First-principles data

| Crystal | Symmetry | Case | Method | Remark | Result | expt. |
|---|---|---|---|---|---|---|
| LuIn2Ga | P4/mmm | - | DFT (PBEsol) | - | elastic constant C13 52.85 GPa; elastic constant C33 99.44 GPa; elastic constant C44 35.00 GPa; Poisson's ratio (Hill average) 0.300; longitudinal speed of sound in a polycrystal 3.469 km/s; transverse speed of sound in a polycrystal 1.854 km/s | - |
| LaZrNO2 | Pmma | - | DFT (PBE) | doubtful | hole mass (harmonic mean over directions) 0.604 m_e | - |
| ordered Hf0.5Zr0.5S1.5Se0.5 | P3m1 | under biaxial strain of +3.6% in the (0001) plane | MACE-MPA-0+D3(BJ) (machine-learned potential) | without LO-TO splitting | highest zone-center phonon frequency 301 cm⁻¹ | - |
| α-NaAlO2 | R-3m | +1.2% biaxial strain in the (0001) plane | GW (G0W0 from PBEsol) | - | computed smallest direct gap 7.185 eV | - |
| In4Sb3Bi | Cm | - | DFT (PBEsol) | - | mean distance from the In site to its 4 nearest neighbours 2.845 Å | - |
| C15 RbBi2 | - | - | r2SCAN+rVV10 | - | volume 36.7 Å³ per atom | - |
| rutile NiF2 | P4_2/mnm | under biaxial strain of +1.6% in the (001) plane | DFT (PBEsol) | - | hole mass (harmonic mean over directions) 6.029 m_e; largest spin moment on one atom 1.565 μB; energy relative to the unstrained cell 2.910 meV/atom; mean in-plane stress, positive in tension 2.628 GPa | unstrained NiF2 (rutile, P42/mnm): ordered moment = 2 μB (for Ni) |
| LaCrGe3 | P6_3/mmc | -3% [11-20] uniaxial strain | PET-OMat-S (machine-learned potential) | - | energy relative to the unstrained cell 10.14 meV/atom; uniaxial stress, positive in tension -5.683 GPa | - |